Calculated properties

gaseous SiHFI2, name: fluorodiiodosilane
functional: binary-encounter-Bethe (BEB) theory on G0W0 levels//ωB97X-D3(BJ)
remark: not checked against measurements
total electron-impact ionization cross section at 12 eV: 1.12 Å²
total electron-impact ionization cross section at 15 eV: 3.59 Å²
total electron-impact ionization cross section at 20 eV: 7.11 Å²
total electron-impact ionization cross section at 30 eV: 11.5 Å²
total electron-impact ionization cross section at 50 eV: 14.3 Å²
total electron-impact ionization cross section at 70 eV: 14.5 Å²

gaseous IrF3, name: iridium trifluoride
functional: binary-encounter-Bethe (BEB) theory on G0W0 levels//ωB97X-D3(BJ)
remark: not checked against measurements
total electron-impact ionization cross section at 12 eV: 0.115 Å²
total electron-impact ionization cross section at 15 eV: 0.666 Å²
total electron-impact ionization cross section at 20 eV: 2.23 Å²
total electron-impact ionization cross section at 30 eV: 5.00 Å²
total electron-impact ionization cross section at 50 eV: 7.69 Å²
total electron-impact ionization cross section at 70 eV: 8.71 Å²

gaseous TiF4(C2H4), name: (ethylene)tetrafluorotitanium
functional: binary-encounter-Bethe (BEB) theory on G0W0 levels//ωB97X-D3(BJ)
remark: not checked against measurements
total electron-impact ionization cross section at 12 eV: 0.0567 Å²
total electron-impact ionization cross section at 15 eV: 0.417 Å²
total electron-impact ionization cross section at 20 eV: 2.60 Å²
total electron-impact ionization cross section at 30 eV: 6.70 Å²
total electron-impact ionization cross section at 50 eV: 10.8 Å²
total electron-impact ionization cross section at 70 eV: 12.3 Å²

gaseous SiMe3F, name: fluorotrimethylsilane
functional: binary-encounter-Bethe (BEB) theory on G0W0 levels//ωB97X-D3(BJ)
remark: not checked against measurements
total electron-impact ionization cross section at 12 eV: 0.148 Å²
total electron-impact ionization cross section at 15 eV: 1.00 Å²
total electron-impact ionization cross section at 20 eV: 4.00 Å²
total electron-impact ionization cross section at 30 eV: 8.52 Å²
total electron-impact ionization cross section at 50 eV: 12.3 Å²
total electron-impact ionization cross section at 70 eV: 13.3 Å²

gaseous NHiPr, name: isopropylaminyl radical
functional: binary-encounter-Bethe (BEB) theory on Hartree-Fock orbitals with an ωB97M-V threshold
remark: not checked against measurements; its ionization threshold is unsure
total electron-impact ionization cross section at 12 eV: 0.153 Å²

gaseous AlMeCl2, name: dichloro(methyl)aluminium
functional: binary-encounter-Bethe (BEB) theory on G0W0 levels//ωB97X-D3(BJ)
remark: not checked against measurements
total electron-impact ionization cross section at 12 eV: 0.0667 Å²
total electron-impact ionization cross section at 15 eV: 1.55 Å²
total electron-impact ionization cross section at 20 eV: 4.85 Å²
total electron-impact ionization cross section at 30 eV: 9.09 Å²
total electron-impact ionization cross section at 50 eV: 12.2 Å²
total electron-impact ionization cross section at 70 eV: 12.7 Å²

gaseous Cu(OH)2, name: dihydroxocopper
functional: binary-encounter-Bethe (BEB) theory on G0W0 levels//ωB97X-D3(BJ)
remark: not checked against measurements
total electron-impact ionization cross section at 12 eV: 0.0955 Å²
total electron-impact ionization cross section at 15 eV: 0.794 Å²
total electron-impact ionization cross section at 20 eV: 2.19 Å²
total electron-impact ionization cross section at 30 eV: 4.26 Å²
total electron-impact ionization cross section at 50 eV: 6.39 Å²
total electron-impact ionization cross section at 70 eV: 7.21 Å²

gaseous TaCl5(NCMe), name: (acetonitrile)pentachlorotantalum
functional: binary-encounter-Bethe (BEB) theory on G0W0 levels//ωB97X-D3(BJ)
remark: not checked against measurements
total electron-impact ionization cross section at 12 eV: 0.848 Å²
total electron-impact ionization cross section at 15 eV: 4.65 Å²
total electron-impact ionization cross section at 20 eV: 11.6 Å²
total electron-impact ionization cross section at 30 eV: 20.7 Å²
total electron-impact ionization cross section at 50 eV: 27.7 Å²
total electron-impact ionization cross section at 70 eV: 28.9 Å²